Calculated properties

1. tantalum (110) surface, bare before adsorption, with 13.0 × 10¹⁴ O atoms/cm² adsorbed, 0.92 nm² cell: rev-vdW-DF2//r²SCAN+rVV10 (remark: r2SCAN+rVV10 missed its lab check on level shifts) vacuum level relative to the Fermi level 5.09 eV, Φ(modified) − Φ(unmodified) 0.16 eV
2. OH-bearing amorphous Al2O3 in reconstructed form, with HCl added at 7.2 per nm², recoil ejection of HCl from the surface, kick along the outward normal to the group HCl as a whole, which has no covalent bonds to the surface and whose Cl is outermost, 1.11 nm² cell at 0 K: RPBE on r²SCAN geometries (remark: not checked against measurements; a learned potential made the glass) ΔE for removal of neutral HCl to infinity (all atoms frozen) 0.13 eV
3. 4H-carborundum, Cd at the Si position, 4H polytype, hexagonal (h) Si site, charge +1, 3 unpaired electrons, no free-carrier scattering, 1e20 defects/cm³, 300 K, relaxation-time approximation: r²SCAN + T-matrix and Boltzmann transport (remark: this method missed its lab check on dopants that give free carriers; the defect's scattering is probably a little low; leaves out scattering by the defect's spin or reorientation) phonon frequency f_50 at 50% of the accumulated κph 2.7 THz, phonon MFP Λ at κ_cum/κL = 50% 360 nm
4. B interstitial inside the layer of free-standing monolayer 1T-HfS2: rev-vdW-DF2 (remark: depends on the cell's size; a carrier spreads over the cell; not checked against measurements) binding energy of the free neutral atom to the sheet (positive if bound) 3.38 eV